According to DFT (r2SCAN), Al at the Σ7 (0001) twist grain boundary in hcp Ru (substitutional at a Ru site 3.2 Å from the GB plane, one solute per 1.33 nm²) (remark: this method missed its lab check) has a segregation energy relative to a substitutional site in bulk Ru (negative = favorable segregation) of 0.09 eV.